Calculated properties

Q: What does r²SCAN+rVV10 give for the fcc copper(111)/hexagonal zirconium(0001) interface?
A: The work per unit area to separate the interface into two free surfaces is 3.77 J/m², the shortest interfacial contact distance is 2.58 Å and the Φ(Cu) − Φ(Zr) is 0.69 eV.

Task: estimate the r²SCAN with HSE06 band edges result for the AlGaN₂(0001̄)/gadolinium interface (remark: this method failed its lab check; 4f levels left out).
Answer: electron injection barrier 1.07 eV and hole injection barrier 3.11 eV

Q: What does a dielectric-dependent hybrid + spin-orbit coupling give for YLuO₃/lead metastannate grown on LaLuO₃(001)?
A: The valence-band offset (YLuO₃ minus PbSnO₃) is -0.134 eV, the calculated bandgap of YLuO₃ is 6.034 eV and the calculated bandgap of PbSnO₃ is 2.843 eV.

Q: What does r2SCAN give for largely disordered Ta3Ba on amorphous HfO2 (remark: a learned potential made the glass; this method failed its lab check)?
A: The Φm,eff is 3.373 eV.

Q: What does r²SCAN+rVV10 with HSE06 band edges give for a CrB-type nickel monoboride (010)/tetragonal germanium dioxide (100) stack (remark: this method failed a lab check: a barrier's change between two metals on one substrate)?
A: The electron injection barrier is -0.05 eV and the hole injection barrier is 3.80 eV.

Task: estimate the r²SCAN+rVV10 with HSE06 band edges result for a fluorite-type nickel disilicide (111)/monoclinic lutetium tantalate (010) stack (remark: this method failed a lab check: a barrier's change between two metals on one substrate).
Answer: electron injection barrier 0.52 eV and hole injection barrier 5.19 eV

Q: What does r²SCAN with HSE06 band edges give for a film of crystalline aluminum on a-HfSiO₄, with 2 interfacial O atoms per nm² (remark: a learned potential made the glass; doubtful)?
A: The hole injection barrier is 4.864 eV.

Q: What does r²SCAN+rVV10 give for the orthorhombic platinum digermanide (101)/chalcopyrite zinc tin antimonide (100) interface?
A: The shortest interfacial contact distance is 2.51 Å and the interface dipole barrier is 0.14 eV.

Task: estimate the r2SCAN result for the silicon(111)/titanium monoboride interface.
Answer: energy per unit interface area 1.11 J/m²

Task: estimate the r²SCAN+rVV10 with dielectric-dependent hybrid r²SCAN band edges result for chalcopyrite magnesium germanium phosphide (110) on top of tetragonal silver gallium selenide (110) (remark: not checked against measurements).
Answer: valence-band offset (MgGeP₂ minus AgGaSe₂) -0.13 eV and conduction-band offset (MgGeP₂ minus AgGaSe₂) 0.53 eV

Q: What does r²SCAN+rVV10 with HSE06 band edges give for Pnma Ni2Si(001) on F-43m ZnTe(110) (remark: this method failed a lab check: a barrier's change between two metals on one substrate)?
A: The electron injection barrier is 0.96 eV and the hole injection barrier is 1.07 eV.

Task: estimate the r²SCAN+rVV10 with HSE06 band edges result for P-3m1 Ba3MgNb2O9(10-12) on P63/mmc AgCoO2(10-10).
Answer: valence-band offset (Ba₃MgNb₂O₉ minus AgCoO₂) -1.28 eV and conduction-band offset (Ba₃MgNb₂O₉ minus AgCoO₂) 0.18 eV

Q: What does a dielectric-dependent hybrid + spin-orbit coupling give for Sr₀.₅Ca₀.₅Hf₀.₅Sn₀.₅O₃/LaGaₓSc₁₋ₓO₃ (x = 0.25) grown on LaGa₀.₂₅Sc₀.₇₅O₃(001)?
A: The valence-band offset (Sr₀.₅Ca₀.₅Hf₀.₅Sn₀.₅O₃ minus LaGa₀.₂₅Sc₀.₇₅O₃) is -0.695 eV, the calculated bandgap of Sr₀.₅Ca₀.₅Hf₀.₅Sn₀.₅O₃ is 6.803 eV and the calculated bandgap of LaGa₀.₂₅Sc₀.₇₅O₃ is 6.390 eV.

Q: What does r²SCAN+rVV10 with HSE06 band edges give for a B2 TbMg(100)/tetragonal silver aluminum sulfide (101) stack (remark: this method failed a lab check: a barrier's change between two metals on one substrate; 4f levels left out)?
A: The electron injection barrier is 0.75 eV and the hole injection barrier is 2.44 eV.

Task: estimate the r2SCAN result for substitutional B on the Si site at the CoSi₂(001)/Si(001) interface with half an atomic plane of Co (areal density 0.84 × 10¹⁴ cm⁻²) (remark: another sort of site lies lower; the Fermi level reaches a band edge; an idealized interface; this method failed its lab check).
Answer: n-type SBH modulation by the interfacial dopant, relative to the undoped contact 0.14 eV

Task: estimate the r²SCAN+rVV10 with HSE06 band edges result for I-42m Cu2CdSnTe4(001) on Fm-3m MgO(100).
Answer: valence-band offset (Cu₂CdSnTe₄ minus MgO) 2.04 eV and conduction-band offset (Cu₂CdSnTe₄ minus MgO) -4.14 eV